We ran r2SCAN+rVV10 on the reaction O-[C3H9Si]* + RuCpEt(CO)2 → O-Ru(C5H5)(CO)2* + [C3H9Si]Et (RuCpEt(CO)2 = dicarbonyl(cyclopentadienyl)(ethyl)ruthenium) at a full inhibitor layer of (dimethylamino)trimethylsilane (bound by SiMe3(NMe2) + H* → SiC3H9* + C2H7N; 0.7 per nm²) on methylated amorphous SiO2 with 2.8 Si-CH3/nm² and 1.4 OH/nm² (model of SiOCH) (1.45 nm² cell) (remark: a spectator ligand has slipped on or left its metal; one patch of a glass that a learned potential made; the slab may have a lower form) and found that its Si–C distance between the reacting atoms in the transition state is 2.45 angstrom, its Ru–O distance between the reacting atoms in the transition state is 2.19 angstrom, its Si–O distance between the reacting atoms in the transition state is 1.88 angstrom and its Ru–C distance between the reacting atoms in the transition state is 2.26 angstrom.